rev-vdW-DF2 predicts that Sc2Ge2Te5 (space group P-3m1, no. 164) ((0001)-plane biaxial strain: -2.25%) has a lattice constant a of 4.074 Å, a lattice constant c of 17.34 Å, a density of 5.814 g/cm³, a mean distance to the nearest neighbour of 2.894 Å, a shortest distance from Sc to its first shell of neighbours of 2.826 Å and a longest distance from Sc to its first shell of neighbours of 3.041 Å.
PBE predicts that In3P2As (space group P3m1, no. 156) has a lattice constant a of 4.268 Å, a lattice constant c of 10.46 Å, a density of 4.843 g/cm³ and a mean distance to the nearest neighbour of 2.595 Å.
HSE06 predicts that Au4InSb (space group F-43m, no. 216) has a calculated band gap of 0.00 eV.
PBE predicts that HfS2 (space group P4_2/nmc, no. 137) has a lowest optical phonon at the zone centre (negative if imaginary) of -72.19 cm⁻¹.
LDA+U predicts that CdNiCl4 (space group C2/m, no. 12) (uniaxial strain ∥ [010]: -2.4%) has a largest spin moment on one atom of 1.674 μB.
GFN1-xTB (tight binding) predicts that ordered W0.75Mo0.25SSe (space group P-6m2, no. 187) has a volume of 18.0 Å³ per atom.
PET-OMAD-S (machine-learned potential) predicts that AlBSb2 (space group Pmma, no. 51) (remark: doubtful: it includes the strain energy of another functional's geometry) has a formation energy of 0.75 eV per atom.
GFN1-xTB (tight binding) predicts that ordered Sn0.375Si0.625 (space group P3m1, no. 156) has a shear modulus (Hill average) of 19.23 GPa, a Young's modulus (Hill average) of 52.55 GPa, an elastic constant C11 of 93.23 GPa, an elastic constant C12 of 45.51 GPa, an elastic constant C13 of 47.74 GPa and an elastic constant C33 of 130.8 GPa.
RPBE gives Mg2HfSiO6 (space group R3) a mean electron effective mass of 0.58 electron masses.
optB88-vdW gives ordered Sn0.5Ge0.5O (space group Cmc2_1, no. 36) a formation energy of -1.29 eV per atom.
r²SCAN gives HgZn2S3 (space group P3m1, no. 156) ((0001)-plane biaxial strain: +1%) a mean electron effective mass of 0.15 electron masses.
CHGNet 0.3.0 (machine-learned potential) predicts that MnTiO4 (space group Cmmm, no. 65) ((100)-plane biaxial strain: +0.8%) has an energy relative to the unstrained cell of 1.410 meV/atom and a mean in-plane stress, positive in tension of 2.634 GPa.